When Ca2PbMgTe4 (P2/m) is calculated with hybrid DFT (HSE06), the calculated smallest direct gap is 2.64 eV, the calculated fundamental gap including spin–orbit effects is 2.00 eV and the calculated min. direct gap (incl. SOC) is 2.14 eV.
When KLiCa2Cl6 (R3, #146) is calculated with hybrid DFT (HSE06), the calculated smallest direct gap is 7.02 eV and the calculated fundamental gap including spin–orbit effects is 7.00 eV.
When Na2SrCdAs2 (Pmc2_1, #26) is calculated with hybrid DFT (HSE06), the calculated smallest direct gap is 0.72 eV and the calculated fundamental gap including spin–orbit effects is 0.66 eV.
We ran hybrid DFT (HSE06) on K3Ca2PaTe6 (C2/m, #12) and found that its calculated smallest direct gap is 2.41 eV, its calculated fundamental gap including spin–orbit effects is 2.00 eV and its calculated min. direct gap (incl. SOC) is 2.09 eV.